Si-C bond scission in Si(OSiH₃)(OH)₂-CH₃ (low-k SiCOH cluster model) by aqueous OH⁻ in the presence of N(CH₃)₄⁺, microsolvated by 3 additional H2O, c(preassociated etchant) = 1 mol/L, associative path
functional: ωB97M-V/SMD//B3LYP-D4
remark: this method missed its lab check; B3LYP-D4 and ωB97M-V disagree, so the saddle may be misplaced
gas-phase electronic part of the Gibbs energy barrier at 25 °C: 159.9 kJ/mol
continuum solvation part of the Gibbs energy barrier at 25 °C: -21.9 kJ/mol
zero-point part of the Gibbs energy barrier at 25 °C: -8.4 kJ/mol
thermal enthalpy part of the Gibbs energy barrier at 25 °C: -0.8 kJ/mol
entropic (-TΔS) part of the Gibbs energy barrier at 25 °C: 2.3 kJ/mol

Si₃₀C₁₀O₅₅H₃₀ supercell representing OSG (SiCOH) with 1 terminal methyl per 3 Si, reaction Si-CH3 + CH3OH → Si-OCH3 + CH4 of one molecule with one Si-CH3 bond, d(Si–C) = 1.83 Å for a single typical bond, Si–O = 1.61, 1.63, 1.65 Å and Si–C = 1.83 Å at the attacked Si, leaving C bound to 3 H and 1 Si at 110°, 111°, 112° to the bond
functional: r²SCAN on r²SCAN+rVV10 geometries
remark: the same calculation in r2SCAN+rVV10 missed its lab check on reaction energies; the glass is a bond-switching model
reaction energy (from the free gas and the empty glass, with the by-product removed to the gas, negative if favourable): -1.19 eV

crystalline BP (F-43m) containing 3.12 Be_B impurities per hundred B sites (1.3×10²¹ cm⁻³), non-SOC calculation, ordered array of neutral impurities, host at its undoped r2SCAN lattice constants
functional: LAK on r²SCAN geometries
remark: the same calculation in HSE06 missed its lab check
optical effective mass of the holes: 0.429 m_e
unscreened plasma energy: 2.07 eV

amorphous In-Ga oxide (In:Ga = 1:5), Ga atom (neighbours O at 1.79, 1.88, 1.89 and 2.00 Å; nearest metal Ga at 3.01 Å), defect-free, quenched sample 4
functional: LAK ΔSCF on r²SCAN geometries
remark: not checked against measurements; a learned potential made the glass
core-level Ga 2p binding-energy shift (relative to its element's mean in the defect-free film): 0.03 eV